Simulation summary

According to DFT (PBE), Ti3NiSi4 [Pm] (+1.5% uniaxial strain along [001], other dimensions held) has a D(E) averaged from about 0.2 eV below to about 0.2 eV above EF of 0.593 states/eV per atom, an elastic strain energy of 1.426 meV/atom and an axial stress under uniaxial loading (tensile positive) of 2.244 GPa.